r2SCAN predicts that MgZr2Ni2 (#127) has a ħω_p of 3.19 eV, a v_F,rms of 3.20 ×10⁵ m/s, a ρλ of 17.2 ×10⁻¹⁶ Ω m², a ħω_p,min of 2.79 eV, an ω_p,max of 3.88 eV and an electrical resistivity times electron mean free path (ρ·λ) for transport along the best axis of 12.8 ×10⁻¹⁶ Ω m².
r2SCAN gives Ti6CuGa5 (#65) a volume scaling exponent of the magnetic moment of 4.25 and a K of 125 GPa.
r2SCAN+rVV10 predicts that Y8C3O (#166) has an elastic constant C11 of 168 GPa, an elastic constant C12 of 47.4 GPa, an elastic constant C13 of 25.5 GPa, an elastic constant C33 of 142 GPa, an elastic constant C44 of 22.5 GPa and an elastic constant C14 of 5.6 GPa.
r2SCAN predicts that PdCuAu2 (#123) has a bulk modulus of 164 GPa.
r2SCAN+rVV10 gives Ba3OSeS (#11) a calculated E_g (direct) of 1.91 eV.
r2SCAN predicts that Hf6NiAs2 (#189) has a ρλ along the worst axis of 56.8 ×10⁻¹⁶ Ω m².
r2SCAN+rVV10 gives KTl2TbBr6 (#146) an avg. Bader vol. (K) of 21.1 Å3, an avg. Bader vol. (Tl) of 35.4 Å3, an avg. Bader vol. (Tb) of 16.5 Å3 and an avg. Bader vol. (Br) of 41.8 Å3.
r2SCAN predicts that CrMn2Fe6 (#12) has a Fermi-level DOS projected onto Cr 3d orbitals (per eV per Cr atom) of 0.36, a Fermi-level DOS projected onto Mn 3d orbitals (per eV per Mn atom) of 0.39 and a Fermi-level DOS projected onto Fe 3d orbitals (per eV per Fe atom) of 0.46.